a-InGaZnO (In:Ga:Zn = 2:1:1), O atom (bonded to 2 In and 1 Zn at 1.90 to 2.15 Å), pristine, quenched model 2 by LAK on r2SCAN geometries (remark: such values missed their lab check; a learned potential made the glass) → ¹⁷O C_Q 2.29 MHz
a-InGaO (In:Ga = 1:1), O atom (bonded to 2 In and 1 Ga; 2.90 Å from the defect) at an O vacancy (charge 0; the missing O was bonded to 3 Ga; nearest metals Ga at 1.5 Å, Ga at 1.7 Å, Ga at 2.5 Å, In at 3.0 Å and Ga at 3.3 Å) by HSE06 on r2SCAN geometries (remark: such values missed their lab check; a learned potential made the glass) → ¹⁷O C_Q 5.76 MHz
amorphous Ga-Zn oxide (Ga:Zn = 5:1), O atom (bonded to 2 Ga and 1 Zn at 1.83 to 2.04 Å), defect-free, quenched sample 2 by r2SCAN with semicore states (remark: such values missed their lab check; a learned potential made the glass; the sign means little, as η is near 1) → ¹⁷O C_Q -4.89 MHz
amorphous In-Ga-Zn oxide (In:Ga:Zn = 1:1:2), O atom (of a hydroxyl; neighbours Zn at 1.99 Å (which has 4 O), Zn at 2.19 Å (5 O), In at 2.28 Å (6 O); H at 0.969 Å; 0.97 Å from the defect) at interstitial H (charge -1; as a hydroxyl; nearest metals Zn at 2.4 Å, Zn at 2.5 Å, In at 2.7 Å, Zn at 2.8 Å and Zn at 3.3 Å) by r2SCAN (remark: such values missed their lab check; a learned potential made the glass; metals trap two of the electrons, and in HSE06 such forms are almost never as stable as charge +1; includes a lasting rearrangement of the glass) → ¹⁷O C_Q -6.42 MHz, η (EFG) 0.70